Relaxed structures from a DFT study of these cases:
- C on O's site with added H near the interface of amorphous Al2O3 on β-Ga2O3(-201)
- C on O's site near the interface of amorphous Al2O3 on β-Ga2O3(-201)

They can include metastable forms and reference structures, such as a clean host or a free molecule. Learned potentials proposed many of the starting structures, and made any amorphous part.

A periodic cell (Al48CGa60HO161, charge +5), relaxed in r2SCAN:
271
Lattice="10.5862 0 0 0.3246 10.5813 0 0 0 25.3893" pbc="T T T"
Al 0.491 9.915 0.007
Ga 5.992 8.648 0.127
Ga 3.72 6.62 0.198
Ga 9.925 2.232 0.319
Ga 7.855 0.11 0.398
Ga 1.747 4.196 0.436
O 3.423 4.826 0.842
O 5.476 6.911 0.802
O 7.637 9.043 1.046
O 1.031 2.636 1.086
O 6.26 3.978 1.149
O 0.445 5.466 1.077
O 8.431 6.076 1.149
O 4.807 9.917 1.107
O 9.624 0.44 1.169
O 3.933 1.884 1.232
O 6.697 1.389 1.279
O 2.646 7.648 1.267
O 10.516 8.458 1.306
O 1.887 10.397 1.296
O 8.883 3.331 1.435
Ga 6.507 5.831 1.974
Ga 4.386 3.723 2.074
Ga 3.246 9.235 2.119
Ga 2.13 1.56 2.199
Ga 1.08 7.133 2.199
Ga 8.743 7.981 2.156
Ga 5.115 0.756 2.388
Ga 7.316 2.858 2.453
Ga 9.433 4.905 2.456
Ga 10.883 10.07 2.601
O 5.005 5.256 3.141
O 7.188 7.291 3.139
O 2.825 3.155 3.185
O 9.943 6.672 3.241
O 3.367 0.347 3.282
O 5.559 2.483 3.34
O 7.724 4.579 3.362
O 2.102 6.01 3.446
O 4.303 8.159 3.412
O 1.535 8.785 3.373
O 0.692 1.023 3.486
O 9.303 9.412 3.472
O 10.565 3.926 3.594
O 6.465 10.232 3.551
O 8.348 1.764 3.655
Ga 3.829 6.452 3.9
Ga 6.029 8.472 3.892
Ga 1.717 4.322 4.039
Ga 7.828 0.079 4.096
Ga 10.075 2.236 4.054
Ga 3.227 0.492 5.105
Ga 9.816 6.822 5.082
Ga 5.405 2.629 5.166
Ga 7.609 4.716 5.177
Ga 1.45 8.896 5.184
O 4.91 0.959 5.777
O 9.285 5.189 5.785
O 0.867 7.267 5.787
O 5.9 8.597 5.821
O 3.102 9.42 5.775
O 9.963 2.376 5.939
O 7.074 3.065 5.851
O 1.536 4.467 5.933
O 3.697 6.576 5.858
O 8.658 7.993 5.915
O 10.864 10.115 5.932
O 7.648 0.28 6.004
O 2.134 1.684 5.974
O 4.271 3.805 5.97
O 6.456 5.887 5.956
Ga 6.233 10.251 6.703
Ga 8.291 2.037 6.837
Ga 0.592 1.081 6.917
Ga 4.88 5.364 6.911
Ga 1.951 6.196 6.918
Ga 7.117 7.389 6.89
Ga 4.11 8.28 6.901
Ga 9.315 9.519 6.857
Ga 2.71 3.232 6.953
Ga 10.372 4.123 6.954
O 9.379 0.706 7.848
O 7.522 9.191 7.878
O 4.814 9.846 7.949
O 0.947 2.869 7.987
O 3.148 4.989 7.989
O 0.423 5.611 8.05
O 5.316 7.119 7.962
O 2.573 7.729 7.991
O 8.812 3.495 8.059
O 1.575 0.047 8.236
O 3.749 2.174 8.239
O 5.918 4.376 8.271
O 8.112 6.417 8.279
O 10.249 8.535 8.271
O 6.681 1.71 8.455
Ga 3.307 0.447 8.711
Ga 1.41 8.929 8.734
Ga 7.649 4.717 8.804
Ga 9.846 6.805 8.777
Ga 5.188 2.91 8.999
C 7.123 1.052 9.467
Ga 9.166 0.799 9.655
Ga 7.566 9.075 9.671
Ga 0.71 3.079 9.819
Ga 2.905 5.183 9.824
Ga 5.09 7.277 9.799
O 6.319 0.271 10.079
O 0.124 1.398 10.381
O 2.44 3.486 10.391
O 4.602 5.614 10.438
O 6.79 7.681 10.45
O 9.015 9.787 10.542
O 3.13 0.619 10.586
O 1.781 6.387 10.636
O 3.991 8.485 10.647
O 1.234 9.105 10.608
O 10.162 4.267 10.686
O 7.452 4.801 10.717
O 9.624 7.006 10.665
O 5.339 2.809 10.844
Ga 1.274 0.29 11.519
H 7.824 0.005 11.694
Ga 3.443 2.433 11.674
Ga 5.616 4.619 11.74
Ga 0.271 5.812 11.681
Ga 7.846 6.685 11.729
Ga 2.422 7.875 11.663
Ga 10.127 8.683 11.69
Ga 4.407 9.985 11.808
Ga 8.68 3.924 11.921
O 1.871 1.81 12.537
O 7.533 0.415 12.575
Ga 6.157 1.824 12.624
O 10.687 10.279 12.6
O 4.533 1.065 12.706
O 9.659 2.573 12.75
O 4.092 3.954 12.716
O 6.281 6.125 12.705
O 8.5 8.216 12.682
O 2.747 9.612 12.68
O 1.275 4.714 12.841
O 9.096 5.548 12.821
O 0.668 7.555 12.809
O 5.685 8.947 12.767
O 7.029 3.399 12.944
O 3.425 6.868 12.954
Ga 0.791 3.034 13.345
Ga 9.303 0.902 13.364
Ga 2.931 5.174 13.501
Ga 5.101 7.322 13.492
Ga 7.322 9.269 13.525
Al 2.638 9.781 14.453
O 6.223 1.682 14.678
Al 9.129 5.673 14.652
Al 0.513 7.726 14.659
O 4.314 10.036 14.898
Al 7 3.365 14.975
O 1.154 0.334 15.111
O 8.91 0.931 15.097
O 8.682 4.029 15.056
O 10.765 6.068 15.137
Al 4.602 1.07 15.191
O 0.706 2.981 15.152
O 2.066 8.329 15.249
O 5.66 4.527 15.297
O 2.859 5.101 15.294
O 7.925 6.785 15.338
O 5.275 7.403 15.338
O 7.141 9.588 15.283
O 9.87 8.821 15.4
O 3.434 2.335 15.503
Al 6.368 6.103 15.957
Al 7.262 0.727 16.061
Al 1.702 1.761 16.087
Al 10.424 10.434 16.146
Al 9.735 2.996 16.179
Al 4.002 3.954 16.184
Al 5.378 9.054 16.237
Al 1.395 5.298 16.508
Al 8.384 8.342 16.492
O 7.594 2.534 16.621
O 5.282 0.421 16.798
O 10.508 1.53 17.016
Al 2.197 8.469 17.105
O 10.556 4.28 17.199
O 8.587 10.36 17.246
O 3.841 9.152 17.329
O 6.877 5.343 17.445
O 1.409 6.898 17.37
O 6.672 8.284 17.398
O 2.68 4.329 17.493
O 0.853 9.619 17.476
O 2.337 1.114 17.634
O 5.076 3.506 17.712
O 9.236 7.241 17.727
Al 3.832 0.253 17.998
Al 6.915 3.445 18.087
Al 8.209 5.94 18.41
Al 0.632 0.591 18.468
Al 0.264 7.407 18.741
Al 3.829 4.156 18.79
Al 7.943 0.503 18.922
Al 10.262 4.102 18.939
O 8.49 4.198 18.864
O 6.762 1.87 19.092
Al 6.658 8.307 19.204
O 9.552 0.864 19.477
O 4.435 0.46 19.648
O 10.649 5.757 19.579
O 2.132 7.928 19.587
O 4.224 5.601 19.677
O 4.951 8.373 19.742
O 0.579 2.886 19.816
O 7.511 6.812 19.772
O 7.706 9.625 19.788
O 1.301 0.144 19.994
O 3.551 2.93 20.015
O 10.315 8.579 19.964
Al 3.633 7.204 20.148
Al 5.302 2.064 20.245
Al 2.013 3.06 20.835
Al 1.305 9.107 20.835
Al 4.438 9.748 20.825
O 5.89 3.717 20.902
Al 0.054 1.26 20.957
Al 9.089 9.384 21.047
Al 5.061 5.288 21.333
Al 0.353 5.792 21.333
Al 7.999 6.411 21.448
O 1.703 4.647 21.667
O 9.272 5.172 21.839
O 4.11 6.848 21.825
O 2.955 9.4 21.791
O 5.479 1.457 21.935
O 10.587 10.229 21.873
O 1.598 1.821 21.969
O 0.937 7.302 22.001
O 8.681 7.921 22.026
O 6.421 6.201 22.11
O 5.589 9.302 22.09
O 9.509 2.16 22.182
O 8.184 10.52 22.279
Al 5.655 3.11 22.733
O 4.323 4.35 22.713
Al 6.206 0.05 22.75
Al 5.503 7.621 22.842
Al 8.931 3.679 22.889
Al 9.274 0.624 23.214
Al 2.7 4.736 23.164
O 7.234 3.675 23.467
Al 3.137 9.382 23.58
Al 1.783 1.698 23.695
Al 1.031 7.334 23.737
Al 8.655 8.193 23.784
O 6.936 7.916 24.022
O 3.095 0.507 24.105
O 2.113 3.384 24.151
O 2.252 6.102 24.219
O 4.307 8.141 24.211
O 0.263 0.998 24.337
O 9.926 6.972 24.268
O 1.551 8.926 24.258
O 5.31 2.393 24.383
O 9.798 4.057 24.414
O 9.435 9.686 24.392
O 6.259 10.479 24.509
O 8.287 1.639 24.659
Al 4.534 0.955 25.124
Al 6.856 2.857 25.111
Al 9.635 5.576 25.294

A periodic cell (Al48CGa60HO161, charge +5), relaxed in r2SCAN:
271
Lattice="10.5862 0 0 0.3246 10.5813 0 0 0 25.3893" pbc="T T T"
Al 0.492 9.918 0
Ga 5.996 8.651 0.123
Ga 3.723 6.626 0.189
Ga 9.931 2.237 0.314
Ga 7.858 0.109 0.394
Ga 1.754 4.202 0.424
O 3.429 4.831 0.839
O 5.479 6.914 0.803
O 1.039 2.645 1.088
O 0.446 5.466 1.078
O 7.639 9.045 1.05
O 4.811 9.921 1.109
O 9.629 0.442 1.17
O 3.947 1.889 1.236
O 6.273 3.977 1.151
O 8.433 6.07 1.151
O 6.707 1.384 1.295
O 2.652 7.653 1.266
O 10.522 8.458 1.301
O 1.893 10.405 1.299
O 8.903 3.32 1.462
Ga 6.511 5.835 1.967
Ga 4.396 3.728 2.067
Ga 8.749 7.978 2.147
Ga 3.251 9.24 2.117
Ga 2.139 1.565 2.196
Ga 1.085 7.138 2.192
Ga 5.122 0.759 2.391
Ga 7.326 2.854 2.457
Ga 9.442 4.903 2.458
Ga 10.893 10.076 2.594
O 5.012 5.26 3.136
O 7.194 7.288 3.138
O 2.841 3.154 3.18
O 9.946 6.671 3.237
O 3.374 0.358 3.289
O 5.581 2.486 3.36
O 7.735 4.569 3.378
O 2.108 6.013 3.432
O 4.306 8.165 3.408
O 1.539 8.795 3.373
O 0.694 1.032 3.492
O 9.317 9.406 3.465
O 10.572 3.934 3.617
O 6.468 10.231 3.554
O 8.347 1.769 3.695
Ga 3.832 6.457 3.887
Ga 6.032 8.471 3.882
Ga 1.735 4.323 4.017
Ga 7.837 0.065 4.077
Ga 10.079 2.242 4.062
Ga 3.232 0.506 5.113
Ga 9.819 6.839 5.074
Ga 5.434 2.627 5.185
Ga 7.618 4.72 5.186
Ga 1.442 8.922 5.185
O 4.924 0.959 5.788
O 9.288 5.204 5.798
O 3.697 6.582 5.846
O 0.881 7.273 5.758
O 5.893 8.6 5.813
O 3.1 9.432 5.774
O 7.098 3.078 5.931
O 1.567 4.467 5.914
O 8.653 8.008 5.89
O 10.853 10.149 5.933
O 7.653 0.26 5.992
O 2.128 1.698 5.979
O 9.939 2.425 5.971
O 4.284 3.808 5.953
O 6.463 5.888 5.961
Ga 6.232 10.239 6.718
Ga 8.282 1.937 6.793
Ga 10.457 4.158 6.871
Ga 4.866 5.377 6.895
Ga 1.959 6.223 6.92
Ga 7.109 7.418 6.871
Ga 4.108 8.287 6.9
Ga 9.324 9.503 6.872
Ga 0.601 1.089 6.953
Ga 2.74 3.231 6.956
O 9.377 0.752 7.874
O 7.521 9.203 7.878
O 4.813 9.836 7.949
O 0.92 2.876 8.003
O 3.138 4.983 7.978
O 0.423 5.62 8.011
O 5.312 7.113 7.96
O 2.59 7.73 7.99
O 1.593 0.043 8.234
O 3.77 2.158 8.223
O 8.786 3.66 8.195
O 5.872 4.372 8.249
O 10.318 8.496 8.185
O 8.109 6.485 8.257
O 6.75 1.759 8.502
Ga 3.321 0.438 8.733
Ga 9.86 6.813 8.772
Ga 1.433 8.927 8.755
Ga 7.484 4.902 8.87
Ga 5.198 2.888 9.022
H 9.316 3.606 9.02
C 7.156 1.032 9.493
Ga 9.17 0.706 9.721
Ga 7.547 9.076 9.7
Ga 2.928 5.167 9.825
Ga 5.069 7.279 9.807
Ga 0.811 2.984 9.876
O 6.321 0.25 10.041
O 0.158 1.325 10.372
O 2.503 3.457 10.387
O 4.618 5.601 10.438
O 6.781 7.649 10.436
O 9.136 9.613 10.361
O 3.15 0.606 10.592
O 10.126 4.164 10.598
O 1.778 6.349 10.623
O 9.629 6.936 10.648
O 3.97 8.48 10.64
O 1.255 9.076 10.614
O 7.435 4.819 10.741
O 5.33 2.819 10.848
Ga 1.268 0.249 11.566
Ga 3.48 2.409 11.711
Ga 0.251 5.777 11.651
Ga 2.409 7.852 11.665
Ga 10.096 8.669 11.698
Ga 5.597 4.592 11.792
Ga 7.822 6.682 11.759
Ga 4.408 9.98 11.818
Ga 8.651 3.893 11.942
O 1.864 1.804 12.518
O 7.49 0.433 12.615
O 10.662 10.258 12.603
O 4.537 1.068 12.717
Ga 6.208 1.75 12.697
O 9.643 2.543 12.724
O 4.064 3.953 12.738
O 6.266 6.114 12.726
O 8.484 8.203 12.671
O 5.67 8.932 12.75
O 2.746 9.603 12.69
O 1.243 4.669 12.801
O 9.098 5.521 12.803
O 0.661 7.533 12.791
O 6.991 3.405 12.948
O 3.417 6.853 12.948
Ga 9.178 0.863 13.29
Ga 0.762 2.989 13.354
Ga 7.324 9.375 13.431
Ga 2.886 5.168 13.493
Ga 5.094 7.324 13.503
Al 2.653 9.774 14.462
Al 9.128 5.662 14.645
Al 0.514 7.719 14.64
O 6.206 1.711 14.745
O 4.326 10.039 14.899
Al 6.988 3.382 14.991
O 8.676 4.02 15.032
O 1.178 0.327 15.121
O 8.947 0.956 15.082
O 10.764 6.06 15.123
Al 4.598 1.071 15.243
O 0.698 2.972 15.156
O 2.069 8.313 15.235
O 7.15 9.588 15.246
O 5.648 4.54 15.306
O 2.831 5.09 15.286
O 7.928 6.772 15.332
O 5.264 7.403 15.344
O 9.88 8.82 15.379
O 3.425 2.335 15.521
Al 7.304 0.719 16.024
Al 6.366 6.115 15.962
Al 1.699 1.76 16.102
Al 10.45 10.431 16.11
Al 9.702 2.955 16.166
Al 3.995 3.96 16.178
Al 5.389 9.058 16.227
Al 1.377 5.282 16.502
Al 8.381 8.347 16.454
O 7.641 2.539 16.635
O 5.267 0.396 16.826
O 10.516 1.512 17.019
Al 2.199 8.449 17.087
O 10.536 4.261 17.188
O 8.586 10.353 17.232
O 3.837 9.129 17.325
O 6.883 5.338 17.441
O 1.405 6.884 17.365
O 6.675 8.274 17.383
O 2.677 4.329 17.493
O 0.851 9.595 17.466
O 2.336 1.097 17.643
O 5.081 3.504 17.709
O 9.234 7.247 17.711
Al 3.823 0.225 18.008
Al 6.923 3.445 18.09
Al 8.216 5.942 18.4
Al 0.627 0.563 18.458
Al 0.253 7.412 18.72
Al 3.833 4.153 18.784
Al 7.937 0.5 18.902
Al 10.254 4.097 18.929
O 8.484 4.204 18.881
O 6.76 1.869 19.093
Al 6.663 8.306 19.187
O 9.544 0.849 19.477
O 10.643 5.757 19.567
O 2.136 7.92 19.591
O 4.428 0.454 19.657
O 4.232 5.596 19.675
O 4.959 8.37 19.742
O 0.568 2.886 19.821
O 7.516 6.814 19.764
O 7.702 9.625 19.78
O 1.296 0.136 19.992
O 3.553 2.931 20.014
O 10.316 8.575 19.959
Al 3.639 7.199 20.14
Al 5.3 2.058 20.241
Al 2.01 3.06 20.825
Al 1.306 9.097 20.83
Al 4.439 9.74 20.826
Al 0.053 1.259 20.945
O 5.891 3.712 20.906
Al 9.089 9.39 21.032
Al 5.066 5.286 21.329
Al 0.356 5.795 21.317
Al 8.003 6.413 21.436
O 1.705 4.649 21.659
O 9.277 5.177 21.841
O 4.114 6.846 21.823
O 2.954 9.399 21.792
O 5.478 1.456 21.938
O 10.585 10.229 21.872
O 1.6 1.82 21.962
O 0.937 7.301 21.998
O 8.682 7.926 22.017
O 6.427 6.201 22.105
O 5.585 9.301 22.098
O 9.511 2.161 22.183
O 8.184 10.518 22.281
Al 6.205 0.05 22.748
Al 5.657 3.111 22.727
O 4.328 4.354 22.717
Al 5.507 7.617 22.837
Al 8.934 3.682 22.884
Al 9.277 0.623 23.205
Al 2.701 4.739 23.153
O 7.237 3.676 23.465
Al 3.14 9.381 23.576
Al 1.786 1.698 23.685
Al 1.03 7.335 23.732
Al 8.656 8.197 23.771
O 6.94 7.917 24.021
O 3.097 0.507 24.107
O 2.114 3.385 24.144
O 2.249 6.099 24.22
O 4.308 8.137 24.213
O 0.267 1 24.338
O 9.925 6.976 24.268
O 1.553 8.926 24.259
O 5.313 2.395 24.385
O 9.793 4.053 24.421
O 9.435 9.69 24.393
O 6.265 10.481 24.512
O 8.289 1.644 24.667
Al 4.537 0.956 25.122
Al 6.86 2.861 25.102
Al 9.637 5.579 25.291

A periodic cell (Al48CGa60HO161, charge +5), relaxed in r2SCAN:
271
Lattice="10.5862 0 0 0.3246 10.5813 0 0 0 25.3893" pbc="T T T"
Al 0.492 9.915 0.001
Ga 5.995 8.642 0.127
Ga 3.721 6.617 0.189
Ga 9.926 2.231 0.315
Ga 7.857 0.102 0.396
Ga 1.746 4.197 0.426
O 3.422 4.822 0.842
O 5.476 6.905 0.808
O 1.031 2.638 1.085
O 6.262 3.965 1.149
O 0.44 5.464 1.076
O 8.426 6.07 1.149
O 7.634 9.041 1.059
O 4.812 9.904 1.121
O 9.628 0.435 1.171
O 3.937 1.877 1.234
O 6.699 1.369 1.296
O 2.653 7.639 1.273
O 10.522 8.453 1.305
O 1.893 10.395 1.298
O 8.88 3.326 1.436
Ga 6.51 5.819 1.968
Ga 4.384 3.709 2.064
Ga 8.747 7.97 2.15
Ga 3.246 9.229 2.118
Ga 2.131 1.558 2.194
Ga 1.078 7.126 2.191
Ga 5.122 0.742 2.389
Ga 7.315 2.848 2.453
Ga 9.428 4.899 2.457
Ga 10.893 10.065 2.596
O 5.01 5.239 3.131
O 7.189 7.279 3.146
O 2.826 3.148 3.185
O 9.935 6.668 3.24
O 3.374 0.344 3.289
O 5.559 2.463 3.352
O 7.719 4.568 3.368
O 2.096 5.999 3.43
O 4.298 8.151 3.425
O 1.546 8.786 3.375
O 0.696 1.021 3.487
O 9.316 9.395 3.468
O 10.56 3.921 3.593
O 6.463 10.224 3.586
O 8.35 1.758 3.653
Ga 3.826 6.431 3.86
Ga 6.028 8.458 3.884
Ga 1.712 4.315 4.029
Ga 7.847 0.067 4.074
Ga 10.073 2.231 4.052
Ga 3.218 0.495 5.104
Ga 9.794 6.833 5.082
Ga 5.408 2.607 5.175
Ga 7.599 4.713 5.184
Ga 1.442 8.899 5.186
O 4.9 0.939 5.827
O 9.274 5.195 5.783
O 3.695 6.535 5.826
O 0.865 7.258 5.758
O 5.853 8.6 5.837
O 3.101 9.426 5.798
O 9.95 2.381 5.937
O 7.071 3.054 5.861
O 4.264 3.793 5.947
O 1.524 4.466 5.923
O 8.628 8.006 5.917
O 10.853 10.125 5.911
O 7.675 0.271 5.987
O 2.13 1.679 5.98
O 6.446 5.895 5.963
Ga 6.306 10.244 6.635
Ga 4.08 8.178 6.8
Ga 0.558 1.095 6.904
Ga 8.289 2.041 6.869
Ga 2.694 3.25 6.936
Ga 4.879 5.332 6.904
Ga 1.918 6.187 6.923
Ga 7.114 7.38 6.928
Ga 9.328 9.515 6.87
Ga 10.358 4.124 6.956
O 9.358 0.705 7.859
O 2.573 7.73 7.948
O 7.454 9.187 7.901
O 0.946 2.865 7.986
O 3.151 4.999 7.977
O 0.419 5.597 8.047
O 5.302 7.17 7.976
O 4.752 9.951 8.012
O 8.811 3.501 8.058
O 1.53 0.041 8.204
O 3.759 2.221 8.209
O 10.293 8.476 8.189
O 5.926 4.382 8.254
O 8.12 6.405 8.279
O 6.678 1.705 8.497
Ga 1.415 8.912 8.741
Ga 3.146 0.611 8.762
Ga 7.654 4.712 8.83
Ga 9.851 6.791 8.8
H 5.105 9.524 8.802
Ga 5.2 2.927 9.02
C 7.118 1.007 9.492
Ga 9.156 0.772 9.699
Ga 7.634 9.054 9.727
Ga 0.696 3.082 9.83
Ga 2.911 5.161 9.829
Ga 5.124 7.207 9.846
O 6.319 0.189 10.052
O 0.133 1.393 10.372
O 2.438 3.467 10.382
O 4.613 5.565 10.444
O 6.827 7.638 10.439
O 9.187 9.665 10.366
O 3.106 0.633 10.6
O 1.803 6.389 10.62
O 4.049 8.517 10.587
O 1.288 9.104 10.601
O 10.158 4.277 10.676
O 7.45 4.767 10.721
O 9.641 6.983 10.669
O 5.304 2.818 10.837
Ga 1.264 0.3 11.553
Ga 2.444 7.888 11.646
Ga 3.461 2.45 11.71
Ga 0.283 5.816 11.678
Ga 10.122 8.699 11.705
Ga 5.635 4.574 11.787
Ga 7.858 6.693 11.773
Ga 4.43 10.001 11.821
Ga 8.675 3.921 11.931
O 1.874 1.821 12.549
O 7.503 0.454 12.621
O 10.687 10.287 12.607
O 4.541 1.081 12.684
Ga 6.21 1.758 12.718
O 9.653 2.575 12.738
O 4.08 3.969 12.74
O 6.282 6.123 12.701
O 8.502 8.236 12.671
O 2.768 9.613 12.674
O 1.273 4.71 12.836
O 9.096 5.55 12.825
O 0.681 7.557 12.794
O 5.69 8.947 12.751
O 3.449 6.879 12.926
O 6.991 3.414 12.96
Ga 9.194 0.891 13.286
Ga 0.776 3.028 13.357
Ga 7.34 9.396 13.439
Ga 2.921 5.198 13.501
Ga 5.124 7.336 13.498
Al 2.664 9.791 14.45
Al 0.522 7.731 14.64
Al 9.132 5.678 14.659
O 6.203 1.72 14.755
O 4.334 10.061 14.9
Al 6.992 3.398 14.991
O 8.68 4.036 15.045
O 1.19 0.339 15.123
O 8.958 0.964 15.081
O 10.771 6.076 15.131
O 0.708 2.99 15.162
O 2.08 8.329 15.225
Al 4.603 1.085 15.281
O 5.656 4.559 15.311
O 2.854 5.121 15.295
O 7.933 6.791 15.341
O 5.274 7.417 15.34
O 7.155 9.606 15.253
O 9.889 8.832 15.38
O 3.431 2.354 15.53
Al 7.323 0.731 16.023
Al 6.374 6.132 15.973
Al 1.707 1.774 16.104
Al 10.465 10.443 16.104
Al 9.713 2.971 16.168
Al 4.004 3.979 16.183
Al 5.396 9.07 16.228
Al 1.385 5.294 16.502
Al 8.392 8.361 16.463
O 7.645 2.545 16.637
O 5.266 0.4 16.847
O 10.523 1.523 17.02
Al 2.203 8.461 17.073
O 10.542 4.275 17.193
O 8.592 10.358 17.235
O 3.84 9.133 17.326
O 6.893 5.346 17.446
O 1.416 6.897 17.365
O 6.678 8.279 17.385
O 2.68 4.336 17.495
O 0.86 9.605 17.464
O 2.34 1.105 17.647
O 5.088 3.515 17.712
O 9.244 7.256 17.716
Al 3.82 0.224 18.02
Al 6.929 3.451 18.093
Al 8.227 5.949 18.403
Al 0.631 0.57 18.459
Al 0.268 7.418 18.726
Al 3.835 4.155 18.786
Al 7.94 0.504 18.904
Al 10.261 4.102 18.931
O 8.491 4.209 18.885
O 6.763 1.874 19.096
Al 6.663 8.308 19.189
O 9.547 0.853 19.478
O 10.65 5.761 19.569
O 2.133 7.917 19.604
O 4.429 0.455 19.667
O 4.233 5.596 19.68
O 4.958 8.371 19.745
O 0.573 2.888 19.821
O 7.519 6.818 19.765
O 7.703 9.629 19.782
O 1.298 0.137 19.994
O 3.556 2.932 20.016
O 10.318 8.579 19.962
Al 3.64 7.199 20.145
Al 5.304 2.058 20.244
Al 2.013 3.059 20.827
Al 1.307 9.1 20.835
Al 4.44 9.739 20.833
Al 0.054 1.259 20.947
O 5.893 3.712 20.911
Al 9.089 9.389 21.034
Al 5.067 5.286 21.332
Al 0.359 5.795 21.319
Al 8.005 6.413 21.436
O 1.708 4.647 21.662
O 9.279 5.176 21.838
O 4.115 6.847 21.827
O 2.955 9.399 21.798
O 5.481 1.456 21.941
O 10.586 10.229 21.875
O 1.601 1.819 21.964
O 0.936 7.3 22.005
O 8.682 7.925 22.018
O 6.429 6.2 22.107
O 5.587 9.299 22.102
O 9.511 2.159 22.183
O 8.184 10.516 22.284
Al 5.66 3.111 22.73
O 4.33 4.354 22.722
Al 6.206 0.049 22.752
Al 5.508 7.615 22.84
Al 8.937 3.682 22.881
Al 9.277 0.621 23.206
Al 2.702 4.735 23.157
O 7.241 3.677 23.467
Al 3.14 9.377 23.581
Al 1.785 1.694 23.687
Al 1.029 7.331 23.737
Al 8.657 8.193 23.772
O 6.941 7.912 24.026
O 3.097 0.504 24.11
O 2.115 3.381 24.146
O 2.249 6.095 24.222
O 4.309 8.133 24.218
O 0.265 0.996 24.338
O 9.924 6.973 24.271
O 1.554 8.921 24.264
O 5.318 2.394 24.386
O 9.798 4.052 24.415
O 9.433 9.685 24.396
O 6.259 10.475 24.515
O 8.286 1.637 24.666
Al 4.538 0.958 25.12
Al 6.867 2.861 25.102
Al 9.632 5.574 25.29
